DFT results

Au4LiMnZn2 in P4/mmm, No. 123 (on the lattice of MnFeAu4Zn2) was studied in PBEsol, where its magnetization M equals 0.50 μ_B/atom.

Within PBEsol, Au4CuIn4 in I-42m, No. 121 is found to have a D(E) averaged from about 0.2 eV below to about 0.2 eV above E_F of 0.327 states/eV per atom.

Within PBEsol, CuPtNiGa in P4/nmm (on the lattice of PtAuNiGa) is found to have a theoretical energy band gap of 0.00 eV.

Se3TeTiV in Cm, No. 8 was studied in rev-vdW-DF2, where its near-E_F spin polarization equals 47.81 % and its largest atomic spin magnetic moment equals 1.087 μB.

Within PBEsol, CrCu3 in Pmmn, No. 59 (+2% biaxial strain in the (001) plane) is found to have a magnetization M of 0.00 μ_B/atom.

CrN6Nb3Zr2 in P3m1, No. 156 (spins ferromagnetic) was studied in HSE06, where its magnetization M equals 0.16 μ_B/atom.

B2S2O9 in C2 was studied in rev-vdW-DF2 (remark: doubtful), where its m_h* (harmonic average over directions) equals 2.816 mₑ.

AlB2N2P in P3m1, No. 156 was studied in PET-OMAD-S (machine-learned potential), where its shear modulus (VRH average) equals 113.5 GPa, its isotropic Young's modulus in the Voigt–Reuss–Hill (VRH) scheme equals 287.0 GPa, its C11 equals 323.4 GPa, its C12 equals 157.6 GPa, its C13 equals 78.90 GPa and its C33 equals 574.4 GPa.

Within r2SCAN, M-fergusonite lutetium orthoniobate (-1% uniaxial strain along [010]) is found to have an average electron effective mass of 1.81 mₑ.

GeIr4Si in Pmn21, No. 31 (+1.8% shear strain between [100] and [001]) was studied in v2-sregTM, where its D(E) averaged from about 0.4 eV below to about 0.4 eV above E_F equals 0.508 states/eV per atom.

CFeSi in C2/m, No. 12 (no spin) was studied in optB86b-vdW (remark: doubtful: it includes the strain energy of another functional's geometry), where its E − E_FM (reference started ferromagnetic) equals 20.96 meV per Fe atom.

Within r2SCAN, O5Pr2S2Zr2 in I4/mmm, No. 139 (remark: doubtful: the cell isn't fully relaxed) is found to have a largest atomic spin magnetic moment of 1.872 μB.

RePt2SSe5 in P3m1 was studied in PBEsol (remark: doubtful: it includes the strain energy of another functional's geometry), where its formation enthalpy equals -0.21 eV/atom.

La2Pt5Si2 in P4/mmm, No. 123 (on the lattice of Y2Pt5Si2) was studied in PBEsol+SOC, where its theoretical energy band gap equals 0.00 eV.

C6FeMnN6Rb2 in Fm-3m, No. 225 (-0.5% uniaxial strain along [111]) was studied in PBEsol, where its D(E) averaged from about 0.4 eV below to about 0.4 eV above E_F equals 0.265 states/eV per atom, its near-E_F spin polarization equals -91.11 %, its largest atomic spin magnetic moment equals 0.801 μB, its E(ε) − E(0) equals 0.014 meV/atom and its uniaxial stress σ (positive in tension) equals -0.060 GPa.

Within BEEF-vdW, Co4Ge4NbTi2 in Immm, No. 71 (+1.5% biaxial strain in the (010) plane, other dimensions held) is found to have a D(E) averaged from about 0.4 eV below to about 0.4 eV above E_F of 0.797 states/eV per atom.

TaVW2C3 in R3m was studied in r2SCAN, where its formation enthalpy equals -0.25 eV/atom.

GaSbSeTe2 in R3m, No. 160 was studied in MACE-MPA-0 (machine-learned potential) (remark: doubtful: it includes the strain energy of another functional's geometry), where its formation enthalpy equals -0.23 eV/atom.

Mn2O6TiZn in R3, No. 146 (+0.75% biaxial strain in the (0001) plane) was studied in r2SCAN+rVV10, where its average volume per atom equals 10.2 Å³/atom.

Ge3S4Te2 in P3m1, No. 156 was studied in r2SCAN+rVV10, where its D(E) averaged from about 0.2 eV below to about 0.2 eV above E_F equals 0.463 states/eV per atom.

Al4O12Ti2Zr in R-3, No. 148 was studied in vdW-DF3-opt1, where its theoretical direct band gap equals 3.332 eV.

CO2-III in Cmce (at 2 GPa) was studied in HSE06+D3 (remark: doubtful: two programs disagree under rVV10), where its relative volume variation equals -15.09 %.

Co7Ti in Fm-3m, No. 225 (-1.5% biaxial strain in the (001) plane) was studied in SevenNet-0 (machine-learned potential), where its E(ε) − E(0) equals 2.876 meV/atom and its mean in-plane stress (negative in compression) equals -2.904 GPa.

Br4Cu2KRb5 in C2/m, No. 12 (on the lattice of KRb5Au2Br4) was studied in PBEsol, where its θ_D^el equals 133.7 K.